Calculated properties

- monoclinic ZrO2 (space group P21/c), C on O's site next to Si on Zr's site, charge -1, spin 1/2, on the O site with 4 Zr at a mean 2.21 Å, about C1 symmetry, nucleus: Zr with 6 O at 2.04 to 2.30 Å and 1 C at 2.38 Å, 2.38 Å from the atom with the most spin: DD-PBE0 on HSE06 geometries (remark: this charge is never the stable one; the isotropic part is numerically unsure by about 3 MHz; the isotropic part lacks core polarization) isotropic hyperfine parameter a for zirconium-91 -60.2 MHz